Cd2P2Se6 (R-3), at 300 K by r2SCAN+rVV10 -> median group velocity v_g of the heat carriers in the direction of maximum thermal conductivity 1.7 km s⁻¹, median phonon scattering time for heat-carrying modes in the direction of best heat conduction 9.1 ps
ClGaO (Pmmn), at 300 K by r2SCAN+rVV10 -> median group velocity of heat-carrying phonons along the direction of lowest thermal conductivity 1.7 km s⁻¹, median phonon scattering time for heat-carrying modes in the direction of poorest heat conduction 86 ps
NbP2S8 (P-4n2), at 300 K by r²SCAN -> median group velocity of heat-carrying phonons along the direction of lowest thermal conductivity 0.97 km s⁻¹, median phonon scattering time for heat-carrying modes in the direction of poorest heat conduction 30 ps
MoPt2-type Pt2V, at 600 K by r²SCAN -> median group velocity v_g of the heat carriers in the direction of maximum thermal conductivity 1.5 km s⁻¹, median phonon scattering time for heat-carrying modes in the direction of best heat conduction 3.4 ps